First-principles data

With r²SCAN+U+rVV10, we obtain for CeMnBr6 (P-31m) a fully spin-polarised energy range at the top of the valence band of 0.21 eV and a CBM offset between the two spin channels of 0.04 eV.
With r²SCAN+U, we obtain for CsIn2NpI6 (R3) a fully spin-polarised energy range at the top of the valence band of 0.07 eV and a CBM offset between the two spin channels of 0.70 eV.
Calculations on Mg4NiO4(OH)2 (P-3m1) with r²SCAN+U+rVV10 yield a fully spin-polarised energy range at the top of the valence band of 0.54 eV and a CBM offset between the two spin channels of 0.14 eV.
Calculations on Pb2PuCl8 (C2/m) with r²SCAN+rVV10 yield a fully spin-polarised energy range at the top of the valence band of 0.33 eV and a CBM offset between the two spin channels of 1.04 eV.
With r²SCAN+U, we obtain for MgNiTiO(PO4)2 (Pnma) a fully spin-polarised energy range at the top of the valence band of 0.20 eV and a CBM offset between the two spin channels of 0.02 eV.
With r²SCAN+U, we obtain for U2CmO6 (Cc) a fully spin-polarised energy range at the top of the valence band of 2.60 eV and a CBM offset between the two spin channels of 0.39 eV.
With r²SCAN+U, we obtain for Mn3Cr2Ge3O12 garnet a fully spin-polarised energy range at the top of the valence band of 1.67 eV and a CBM offset between the two spin channels of 0.21 eV.
With r²SCAN+U+rVV10, we obtain for RbScVCl6 (P-31c) a fully spin-polarised energy range at the top of the valence band of 2.40 eV and a CBM offset between the two spin channels of 0.00 eV.
Calculations on MnTiGeO6 (P42nm) with r²SCAN+U yield a fully spin-polarised energy range at the top of the valence band of 0.08 eV and a CBM offset between the two spin channels of 0.84 eV.
With r²SCAN+U, we obtain for Cr3TeO8 (P63mc) a fully spin-polarised energy range at the top of the valence band of 1.47 eV and a CBM offset between the two spin channels of 1.96 eV.
With DFT-r2SCAN, we obtain for LiCuV4O12 (C2) a fully spin-polarised energy range at the top of the valence band of 0.14 eV and a CBM offset between the two spin channels of 2.15 eV.
With r²SCAN+rVV10, we obtain for K3Ce3HfS8 (R-3m) a fully spin-polarised energy range at the top of the valence band of 0.03 eV and a CBM offset between the two spin channels of 0.04 eV.
With r²SCAN+U, we obtain for CaLa2VO6 (P21/c) a fully spin-polarised energy range at the top of the valence band of 1.54 eV and a CBM offset between the two spin channels of 0.67 eV.
With r²SCAN+U, we obtain for K4CeAc3O8 (R-3m) a fully spin-polarised energy range at the top of the valence band of 2.50 eV and a CBM offset between the two spin channels of 0.01 eV.
With r²SCAN+U, we obtain for Na2PbPuCl8 (P2/m) a fully spin-polarised energy range at the top of the valence band of 0.00 eV and a CBM offset between the two spin channels of 1.10 eV.
Calculations on Tl3Pu2ZrTe6 (C2/m) with r²SCAN+rVV10 yield a fully spin-polarised energy range at the top of the valence band of 0.33 eV and a CBM offset between the two spin channels of 0.45 eV.
Calculations on KFeAlF6 (C2/c) with r²SCAN+U yield a fully spin-polarised energy range at the top of the valence band of 1.90 eV and a CBM offset between the two spin channels of 0.26 eV.
Calculations on KMnCrF6 (P-31c) with r²SCAN+U yield a fully spin-polarised energy range at the top of the valence band of 2.96 eV and a CBM offset between the two spin channels of 0.86 eV.
With r²SCAN+U, we obtain for V4O3F5 (Cm) a fully spin-polarised energy range at the top of the valence band of 3.41 eV and a CBM offset between the two spin channels of 1.67 eV.
Calculations on CsPu(SO4)2 (R-3) with r²SCAN+U yield a fully spin-polarised energy range at the top of the valence band of 2.01 eV and a CBM offset between the two spin channels of 1.70 eV.
Calculations on K2Na2IO6 (C2/m) with DFT-r2SCAN yield a fully spin-polarised energy range at the top of the valence band of 0.11 eV and a CBM offset between the two spin channels of 3.23 eV.
With r²SCAN+rVV10, we obtain for Fr2LiYbCl6 (Fm-3m) a fully spin-polarised energy range at the top of the valence band of 0.08 eV and a CBM offset between the two spin channels of 5.30 eV.
With r²SCAN+U+rVV10, we obtain for V3OF11 (P-1) a fully spin-polarised energy range at the top of the valence band of 0.15 eV and a CBM offset between the two spin channels of 0.09 eV.
Calculations on Sr3CoPtO6 (C2/c) with r²SCAN+U yield a fully spin-polarised energy range at the top of the valence band of 0.21 eV and a CBM offset between the two spin channels of 0.14 eV.